With r²SCAN, we obtain for an O atom (bonded to 2 In and 1 Ga; to 2 In and 2 Ga without the defect; 3.84 Å from the defect) at interstitial H (charge -1; as a hydroxyl; nearest metals Ga at 2.4 Å, Ga at 2.4 Å, Zn at 2.5 Å, In at 3.1 Å and In at 3.2 Å) in a-InGaZnO4 (cooling rate 3 K/ps) (remark: not checked against measurements; a learned potential made the glass; metals trap two of the electrons, and in HSE06 such forms are almost never as stable as charge +1; includes a lasting rearrangement of the glass; without the cell's charged background, about 0.2 eV higher per unit of positive charge; with the core hole its sign may differ) a ΔE_B(O 1s, initial state) with respect to the pristine-film O average of -0.31 eV and an O 1s binding energy shift in the initial-state approximation, relative to the same atom without the defect of -0.04 eV.
Calculations on an O atom (bonded to 2 In and 1 Zn; 3.12 Å from the defect) at an O vacancy holding two H (charge +2; as one H on metal and a hydroxyl; the missing O was bonded to 2 In and 2 Zn; nearest metals Zn at 1.8 Å, In at 2.1 Å, In at 2.4 Å, Zn at 3.0 Å and Ga at 3.4 Å) in amorphous multicomponent oxide with In, Ga and Zn cations in a mole ratio of 1:1:2 with r²SCAN (remark: not checked against measurements; a learned potential made the glass; without the cell's charged background, about 0.2 eV higher per unit of positive charge; with the core hole its sign may differ) yield a ΔE_B(O 1s, initial state) with respect to the pristine-film O average of -0.66 eV and an O 1s binding energy shift in the initial-state approximation, relative to the same atom without the defect of -0.04 eV.
With r²SCAN, we obtain for an O atom (bonded to 1 In, 1 Ga and 2 Zn; 2.96 Å from the defect) at interstitial H (charge +1; as a hydroxyl; nearest metals Zn at 2.5 Å, In at 2.7 Å, Zn at 2.8 Å, Ga at 3.0 Å and Zn at 3.0 Å) in amorphous multicomponent oxide with In, Ga and Zn cations in a mole ratio of 1:3:2 (remark: not checked against measurements; a learned potential made the glass; without the cell's charged background, about 0.2 eV higher per unit of positive charge; with the core hole its sign may differ) a ΔE_B(O 1s, initial state) with respect to the pristine-film O average of 0.54 eV and an O 1s binding energy shift in the initial-state approximation, relative to the same atom without the defect of -0.05 eV.
Calculations on an O atom (bonded to 3 Ga; 3.25 Å from the defect) at an O vacancy (charge 0; the missing O was bonded to 3 Ga; nearest metals Ga at 1.7 Å, Ga at 1.9 Å, Ga at 3.1 Å, Ga at 3.2 Å and Ga at 3.7 Å) in Ga2O3 in the amorphous state with r²SCAN (remark: not checked against measurements; a learned potential made the glass; includes a lasting rearrangement of the glass; with the core hole its sign may differ) yield a ΔE_B(O 1s, initial state) with respect to the pristine-film O average of 0.19 eV and an O 1s binding energy shift in the initial-state approximation, relative to the same atom without the defect of -0.02 eV.
With r²SCAN, we obtain for an O atom (bonded to 2 In and 1 Ga; 3.37 Å from the defect) at an O vacancy holding one H (charge -1; as H on metal; the missing O was bonded to 2 In and 1 Ga; nearest metals In at 1.4 Å, In at 1.9 Å, Ga at 2.2 Å, In at 3.4 Å and In at 3.4 Å) in amorphous indium-gallium oxide (2:1 In:Ga) (remark: not checked against measurements; a learned potential made the glass; metals trap two of the electrons, and in HSE06 such forms are almost never as stable as charge +1; without the cell's charged background, about 0.2 eV higher per unit of positive charge; with the core hole its sign may differ) a ΔE_B(O 1s, initial state) with respect to the pristine-film O average of -0.30 eV and an O 1s binding energy shift in the initial-state approximation, relative to the same atom without the defect of -0.16 eV.
Calculations on an O atom (bonded to 2 Ga and 1 Zn; 4.00 Å from the defect) at interstitial H (charge -1; as a hydroxyl; nearest metals Zn at 2.4 Å, Zn at 2.5 Å, Zn at 2.6 Å, Zn at 2.8 Å and Ga at 2.8 Å) in amorphous gallium-zinc oxide (2:1 Ga:Zn) with r²SCAN (remark: not checked against measurements; a learned potential made the glass; metals trap two of the electrons, and in HSE06 such forms are almost never as stable as charge +1; includes a lasting rearrangement of the glass; without the cell's charged background, about 0.2 eV higher per unit of positive charge; with the core hole its sign may differ) yield a ΔE_B(O 1s, initial state) with respect to the pristine-film O average of -0.26 eV and an O 1s binding energy shift in the initial-state approximation, relative to the same atom without the defect of 0.21 eV.
Calculations on an O atom (bonded to 2 In and 2 Zn; 2.76 Å from the defect) at an O vacancy holding one H (charge +1; as H on metal; the missing O was bonded to 1 Ga and 2 Zn; nearest metals Ga at 1.8 Å, Zn at 2.0 Å, Zn at 2.3 Å, Zn at 2.9 Å and Zn at 3.2 Å) in amorphous multicomponent oxide with In, Ga and Zn cations in a mole ratio of 5:1:3 with r²SCAN (remark: not checked against measurements; a learned potential made the glass; without the cell's charged background, about 0.2 eV higher per unit of positive charge; with the core hole its sign may differ) yield a ΔE_B(O 1s, initial state) with respect to the pristine-film O average of 0.39 eV and an O 1s binding energy shift in the initial-state approximation, relative to the same atom without the defect of 0.15 eV.
Calculations on an O atom (bonded to 4 In; 3.08 Å from the defect) at interstitial H (charge +1; as a hydroxyl; nearest metals Zn at 2.3 Å, Zn at 2.6 Å, Zn at 2.7 Å, In at 2.8 Å and In at 2.8 Å) in amorphous multicomponent oxide with In, Ga and Zn cations in a mole ratio of 4:2:3 with r²SCAN (remark: not checked against measurements; a learned potential made the glass; without the cell's charged background, about 0.2 eV higher per unit of positive charge; with the core hole its sign may differ) yield a ΔE_B(O 1s, initial state) with respect to the pristine-film O average of 0.46 eV and an O 1s binding energy shift in the initial-state approximation, relative to the same atom without the defect of 0.20 eV.
Calculations on an O atom (bonded to 1 In and 3 Zn; to 2 In and 2 Zn without the defect; 3.17 Å from the defect) at an O vacancy holding one H (charge -1; as H on metal; the missing O was bonded to 1 In and 3 Zn; nearest metals Zn at 2.0 Å, Zn at 2.1 Å, Zn at 2.4 Å, In at 2.5 Å and Zn at 3.1 Å) in amorphous indium-zinc oxide (1:3 In:Zn) with r²SCAN (remark: not checked against measurements; a learned potential made the glass; it may ionize in a larger cell; metals trap two of the electrons, and in HSE06 such forms are almost never as stable as charge +1; includes a lasting rearrangement of the glass; without the cell's charged background, about 0.2 eV higher per unit of positive charge; with the core hole its sign may differ) yield a ΔE_B(O 1s, initial state) with respect to the pristine-film O average of -0.45 eV and an O 1s binding energy shift in the initial-state approximation, relative to the same atom without the defect of -0.32 eV.
With r²SCAN, we obtain for an O atom (bonded to 2 In and 2 Ga; 3.67 Å from the defect) at an O vacancy (charge 0; the missing O was bonded to 1 In, 1 Ga and 1 Zn; nearest metals Ga at 1.6 Å, Zn at 1.8 Å, In at 2.0 Å, Zn at 3.4 Å and Ga at 3.5 Å) in amorphous multicomponent oxide with In, Ga and Zn cations in a mole ratio of 1:2:1 (remark: not checked against measurements; a learned potential made the glass; with the core hole its sign may differ) a ΔE_B(O 1s, initial state) with respect to the pristine-film O average of -0.06 eV and an O 1s binding energy shift in the initial-state approximation, relative to the same atom without the defect of -0.06 eV.
With r²SCAN, we obtain for an O atom (neighbours Ga at 1.81 Å (which has 4 O), In at 2.11 Å (5 O), In at 2.16 Å (5 O); 2.61 Å from the defect) at an O vacancy holding one H (charge +1; as H on metal; the missing O was bonded to 1 In and 3 Ga; nearest metals Ga at 1.8 Å, In at 2.0 Å, Ga at 2.5 Å, Ga at 2.7 Å and Ga at 3.0 Å) in amorphous indium-gallium oxide (1:1 In:Ga) (remark: not checked against measurements; a learned potential made the glass; without the cell's charged background, about 0.2 eV higher per unit of positive charge; with the core hole its sign may differ) a ΔE_B(O 1s, initial state) with respect to the pristine-film O average of 0.07 eV and an O 1s binding energy shift in the initial-state approximation, relative to the same atom without the defect of 0.36 eV.
With r²SCAN, we obtain for an O atom (bonded to 4 In; 3.65 Å from the defect) at interstitial H (charge +1; as a hydroxyl; nearest metals In at 2.4 Å, In at 2.5 Å, In at 2.6 Å, In at 2.8 Å and In at 3.3 Å) in amorphous indium-zinc oxide (5:1 In:Zn) (remark: not checked against measurements; a learned potential made the glass; without the cell's charged background, about 0.2 eV higher per unit of positive charge; with the core hole its sign may differ) a ΔE_B(O 1s, initial state) with respect to the pristine-film O average of 0.13 eV and an O 1s binding energy shift in the initial-state approximation, relative to the same atom without the defect of 0.07 eV.
With r²SCAN, we obtain for an O atom (bonded to 1 In, 1 Ga and 1 Zn; to 2 In, 1 Ga and 1 Zn without the defect; 2.84 Å from the defect) at an O vacancy (charge 0; the missing O was bonded to 3 In and 1 Zn; nearest metals Zn at 1.7 Å, In at 1.8 Å, In at 2.2 Å, In at 2.6 Å and Zn at 3.5 Å) in amorphous multicomponent oxide with In, Ga and Zn cations in a mole ratio of 2:1:1 (remark: not checked against measurements; a learned potential made the glass; with the core hole its sign may differ) a ΔE_B(O 1s, initial state) with respect to the pristine-film O average of -0.11 eV and an O 1s binding energy shift in the initial-state approximation, relative to the same atom without the defect of 0.01 eV.
Calculations on an O atom (bonded to 1 In and 2 Ga; 2.79 Å from the defect) at an O vacancy holding one H (charge +1; as H on metal; the missing O was bonded to 2 In and 1 Ga; nearest metals Ga at 1.7 Å, In at 2.1 Å, In at 3.3 Å, In at 3.5 Å and Ga at 3.6 Å) in amorphous multicomponent oxide with In, Ga and Zn cations in a mole ratio of 2:3:1 with r²SCAN (remark: not checked against measurements; a learned potential made the glass; without the cell's charged background, about 0.2 eV higher per unit of positive charge; with the core hole its sign may differ) yield a ΔE_B(O 1s, initial state) with respect to the pristine-film O average of -0.23 eV and an O 1s binding energy shift in the initial-state approximation, relative to the same atom without the defect of 0.14 eV.
Calculations on the model's only O atom bonded to three Ta and one Ti in the amorphous Ta2O5 in a stack of amorphous Ta2O5 between TiN(001) electrodes with PBEsol on r²SCAN geometries (remark: atoms' shifts narrowly missed their lab check; one small model of the interface; the shift's zero is unsure by a few tenths of an eV) yield an initial-state O 1s binding-energy shift (relative to the mean line 3 to 5.5 Å from the metal in the amorphous Ta2O5) of 0.06 eV.
Calculations on an O atom (bonded to 2 In, 1 Ga and 1 Zn; 2.80 Å from the defect) at an O vacancy (charge +2; the missing O was bonded to 1 In and 2 Ga; nearest metals Ga at 2.6 Å, In at 2.7 Å, Ga at 2.8 Å, Zn at 3.3 Å and Ga at 3.3 Å) in amorphous multicomponent oxide with In, Ga and Zn cations in a mole ratio of 2:1:2 with r²SCAN (remark: not checked against measurements; a learned potential made the glass; without the cell's charged background, about 0.2 eV higher per unit of positive charge; with the core hole its sign may differ) yield a ΔE_B(O 1s, initial state) with respect to the pristine-film O average of 0.56 eV and an O 1s binding energy shift in the initial-state approximation, relative to the same atom without the defect of -0.02 eV.